Compound  Case  Method  Remark  Result
native oxide of tungsten, modeled as amorphous WO3 with 4.1 OH per nm²  MoO2Cl2 adsorbed on a full inhibitor layer of bis(dimethylamino)dimethylsilane (bound by SiMe2(NMe2)2 + 2 H* → SiC4H13N* + C2H7N; 2.0 per nm²), lateral cell area 1.46 nm², under 10 Pa of gas  transition-state theory on rev-vdW-DF2//r2SCAN+rVV10  not checked against measurements; one patch of a glass that a learned potential made; other bonds change too; with estimated vibrations  log10 of the equilibrium fractional coverage by the intact molecule, ignoring reactions (400 °C) -8.4
amorphous SiO2 with 4.1 OH per nm², carrying the product of O-H* + Mo(cht)(CO)3 → O-Mo(CO)3(cht·H)*  H2 adsorbed, lateral cell area 1.45 nm², under 10 Pa of gas  transition-state theory on rev-vdW-DF2//r2SCAN+rVV10  not checked against measurements; one patch of a glass that a learned potential made; the slab has a lower form  log10 of the equilibrium fractional coverage by the intact molecule, ignoring reactions (250 °C) -7.7
a-Si3N4 slab terminated by NH2 (4.3 nm⁻²) and NH (4.3 nm⁻²)  tris(tert-butoxy)(hydroxy)silane adsorbed, lateral cell area 1.16 nm², under 10 Pa of gas  transition-state theory on ωB97M-V//r2SCAN+rVV10  not checked against measurements; crowded by its periodic images; one patch of a glass that a learned potential made; the slab has a lower form  log10 of the equilibrium fractional coverage by the intact molecule, ignoring reactions (250 °C) -1.7
bare W(110)  H2 adsorbed on a full inhibitor layer of 3-hexyne (bound by hexyne → C6H9* + ½ H2; 3.4 per nm²), 1.48 nm² cell, gas at 10 Pa  transition-state theory on rev-vdW-DF2//r2SCAN+rVV10  r2SCAN+rVV10 missed its lab check on layers' densities and losses  log10 of the equilibrium fractional coverage by the intact molecule, ignoring reactions (250 °C) -7.4
Mo (110), bare  MoO2Cl2 adsorbed on a full inhibitor layer of ethanethiol (bound by EtSH → C2H5S* + ½ H2; 5.9 per nm²), lateral cell area 1.54 nm², under 10 Pa of gas  transition-state theory on r2SCAN+rVV10  not checked against measurements; it binds more strongly between the inhibitors; the adsorbed precursor is ionized, so this holds only at about one per cell; with estimated vibrations  log10 of the equilibrium fractional coverage by the intact molecule, ignoring reactions (400 °C) -3.9
amorphous HfO2 surface bearing 6.7 OH groups per nm²  tetrakis(dimethylamido)hafnium adsorbed on a full inhibitor layer of trimethoxy(phenyl)silane (bound by SiPh(OMe)3 + H* → SiC8H11O2* + CH4O; 2.5 per nm²), less one molecule per cell,, lateral cell area 1.19 nm², under 10 Pa of gas  transition-state theory on rev-vdW-DF2//r2SCAN+rVV10  not checked against measurements; one patch of a glass that a learned potential made; the reference layer relaxed to a lower form; with estimated vibrations  log10 of the equilibrium fractional coverage by the intact molecule, ignoring reactions (250 °C) -8.2
m-ZrO2(-111) hydroxylated with 4.5 bridging OH nm⁻²  MoO2Cl2 adsorbed on a full inhibitor layer of ethanol (bound by EtOH + OH* → C2H5O* + H2O; 4.5 per nm²), less one molecule per cell,, lateral cell area 1.33 nm², under 10 Pa of gas  transition-state theory on optB88-vdW//r2SCAN+rVV10  not checked against measurements; with estimated vibrations  log10 of the equilibrium fractional coverage by the intact molecule, ignoring reactions (400 °C) -0.8
bare Ru(0001)  (cyclopentadienyl)trimethoxohafnium adsorbed on a full inhibitor layer of (dimethylamino)trimethylsilane (bound by SiMe3(NMe2) → SiC5H14N* + ½ H2; 1.9 per nm²), less one molecule per cell,, 1.57 nm² cell, gas at 10 Pa  transition-state theory on optB88-vdW//r2SCAN+rVV10  not checked against measurements; with estimated vibrations  log10 of the equilibrium fractional coverage by the intact molecule, ignoring reactions (250 °C) 0.0
bare TiN(100)  bis(ethylbenzene)molybdenum adsorbed on a full inhibitor layer of 3-hexyne (bound by hexyne → C6H9* + ½ H2; 2.8 per nm²), less one molecule per cell,, 1.78 nm² cell, gas at 10 Pa  transition-state theory on r2SCAN+rVV10  not checked against measurements; a structure isn't fully relaxed; with estimated vibrations  log10 of the equilibrium fractional coverage by the intact molecule, ignoring reactions (250 °C) -5.3
Cu2O(100) with 5.6 bridging OH per nm² (a model of copper's native oxide)  H2 adsorbed on a full inhibitor layer of 3-hexyne (bound by hexyne + H* → C6H11*; 2.8 per nm²), 1.43 nm² cell, gas at 10 Pa  transition-state theory on rev-vdW-DF2//r2SCAN+rVV10  r2SCAN+rVV10 missed its lab check on layers' densities and losses  log10 of the equilibrium fractional coverage by the intact molecule, ignoring reactions (250 °C) -8.1
Si(100)-(2×1) with H-Si-Si-H surface dimers (one H per dimer atom)  tetrakis(dimethylamido)hafnium adsorbed on a full inhibitor layer of butylphosphonic acid (bound by BuPO3H2 + H* → PC4H10O3* + H2; 5.1 per nm²), less one molecule per cell,, lateral cell area 1.18 nm², under 10 Pa of gas  transition-state theory on r2SCAN+rVV10  not checked against measurements; with estimated vibrations  log10 of the equilibrium fractional coverage by the intact molecule, ignoring reactions (250 °C) -9.6
amorphous Al2O3 surface bearing 7.2 OH groups per nm²  MoO2Cl2 adsorbed on a full inhibitor layer of benzenethiol (bound by PhSH + OH* → C6H5S* + H2O; 2.7 per nm²), less one molecule per cell,, lateral cell area 1.11 nm², under 10 Pa of gas  transition-state theory on ωB97M-V//r2SCAN+rVV10  not checked against measurements; one patch of a glass that a learned potential made; the slab has a lower form; with estimated vibrations  log10 of the equilibrium fractional coverage by the intact molecule, ignoring reactions (400 °C) -4.7